{"compound": "Au1 P1 S2", "space_group": "No. 6", "system": "ultrathin sheet, 3 layers thick", "method": "HSE06+D3", "avg. NN distance r_NN [Å]": 2.102, "vertical height h between the lowest and highest atoms [Å]": 13.34, "mean interlayer distance [Å]": 5.207}